Sc2InAlN4 (space group Cmmm) was studied in r2SCAN+rVV10, where its bulk elastic modulus equals 216 GPa.
Within MACE-MPA-0 (machine-learned potential), zinc-blende GaAs (space group F-43m) is found to have a bulk elastic modulus of 65 GPa. As measured, it has a bulk modulus of 75 GPa (cubic).
Within PET-OMat-S (machine-learned potential), Al3P2As (space group Imm2) is found to have a bulk elastic modulus of 77 GPa.
Within MACE-MPA-0 (machine-learned potential), MgHg3S4 (space group Pm) is found to have a bulk elastic modulus of 49 GPa.
Within PET-OMat-S (machine-learned potential), Ti6NiZn (space group Pm-3) is found to have a bulk elastic modulus of 112 GPa.
In2ScAlN4 (space group P3m1) was studied in PET-MAD-S 1.6 (machine-learned potential), where its bulk elastic modulus equals 151 GPa.
Al3PAs2 (space group P3m1) was studied in PBE+D3(BJ), where its bulk elastic modulus equals 77 GPa.
Within PBE, NaSrIn3P4 (space group P-43m) is found to have a bulk elastic modulus of 44 GPa.
Al2PBr (space group R3m) was studied in PBE+D3(BJ), where its bulk elastic modulus equals 26 GPa.
YGa3Al2N6 (space group Cm) was studied in PET-OMAD-S (machine-learned potential), where its bulk elastic modulus equals 167 GPa.
RuRhAl2 (space group Pm) was studied in SevenNet-l3i5 (machine-learned potential), where its bulk elastic modulus equals 197 GPa.
Mg2Cd2Zn3S7 (space group R3m) was studied in SevenNet-0+D3(BJ) (machine-learned potential), where its bulk elastic modulus equals 64 GPa.
Within MACE-MPA-0 (machine-learned potential), CuCd5O6 (space group P31m) is found to have a bulk elastic modulus of 95 GPa.
Mg3CdHg2Te6 (space group Pm) was studied in SevenNet-l3i5 (machine-learned potential), where its bulk elastic modulus equals 32 GPa.
Within MACE-MPA-0 (machine-learned potential), PbCdSSe (space group R3m) is found to have a bulk elastic modulus of 49 GPa.
Sn2CGe (space group P3m1) was studied in SevenNet-0 (machine-learned potential) (remark: doubtful: it relaxed to a cell whose proportions differ from the given one's by over 8%), where its bulk elastic modulus equals 70 GPa.